{"compound": "Cu2InAlO4", "space_group": "R-3m", "system": "neutral In vacancy, 32-atom cell", "method": "PBEsol", "net spin moment of the cell [μB]": 3, "largest spin moment on one atom [μB]": 0.218}
{"compound": "gold", "space_group": "I4/mmm, No. 139", "system": "neutral interstitial C atom, +1.6% biaxial (001) strain, 27-atom supercell, elemental reference states", "method": "PBEsol", "formation energy [eV]": 4.43}
{"compound": "Ba2HfO6Ru", "space_group": "P4/mmm, No. 123", "system": "O-site F (next to 2 Ru), x_F = 16.7%", "method": "r²SCAN", "remark": "not the ground state", "density of states within about 0.4 eV of the Fermi level [states/eV per atom]": 0.198}
{"compound": "Ag", "space_group": "R-3m", "system": "(0001) surface, 7.3 Å film", "method": "PBE", "remark": "doubtful", "density of states within about 0.2 eV of the Fermi level [states/eV per atom]": 0.305}
{"compound": "chalcopyrite As2BeSi", "system": "As-site Ge, 1 out of 16", "method": "r²SCAN", "theoretical widest gap near the Fermi level [eV]": 0.918, "theoretical gap between filled and empty levels [eV]": 0.000}
{"compound": "spinel cadmium indium oxide", "system": "neutral In on the Cd site, calculated in a cell of 28 atoms", "method": "PBEsol", "mean outward shift of the defect site's first shell of neighbours [Å]": -0.069, "largest shift of a host atom [Å]": 0.070}
{"compound": "IrPt", "space_group": "R-3m, No. 166", "method": "PBE", "density of states within about 0.2 eV of the Fermi level [states/eV per atom]": 1.326, "mean Fermi velocity [10⁵ m/s]": 4.926}
{"compound": "iron monoselenide", "system": "(10-10)-oriented film, t ≈ 10 Å, outermost Se atoms replaced with S", "method": "PBEsol", "magnetic moment [μB per atom]": 1.04}
{"compound": "Mg3SSe2", "space_group": "Imm2, No. 44", "system": "Mg-site Cu (next to 1 S and 3 Se), 1 out of 15", "method": "PET-OMat-S (machine-learned potential)", "substitution energy [eV]": 2.75}
{"compound": "CoNiPt2", "space_group": "Pmmm, No. 47", "method": "r²SCAN", "magnetic moment [μB per atom]": 0.94}
{"compound": "Al4As4GaP", "space_group": "R3m, No. 160", "system": "neutral Ga on the P site, 40-atom supercell, referenced to the pure elements", "method": "PET-OMat-S (machine-learned potential)", "formation energy [eV]": 3.11}
{"compound": "Ag3AuAs4O12", "space_group": "C2", "method": "PBE+D4", "remark": "doubtful: it includes the strain energy of another functional's geometry", "formation energy [eV per atom]": -0.63}
{"compound": "molybdenum monophosphide", "space_group": "P63/mmc, No. 194", "method": "PBEsol", "lattice constant a [Å]": 3.195, "lattice constant c [Å]": 6.402, "density [g/cm³]": 7.446, "mean distance to the nearest neighbour [Å]": 2.442, "shortest distance between two atoms [Å]": 2.442, "measured": "MoP (hexagonal, P-6m2): density = 7.34 g/cm³ (298 K)"}
{"compound": "aluminium antimonide", "system": "(110) surface plane, slab thickness = 13.1 Å", "method": "LAK", "electron affinity [eV]": 3.81, "measured": "electron affinity = 3.65 eV (single crystal, (110) face, photoelectric threshold minus gap)"}
{"compound": "CoNiSi2", "space_group": "Pmn21, No. 31", "system": "(100) surface plane, slab thickness = 9.4 Å", "method": "PBEsol", "work function [eV]": 4.77}
{"compound": "Mg6CdZnO8", "space_group": "P2/m", "method": "PBEsol", "static dielectric constant": 14.5}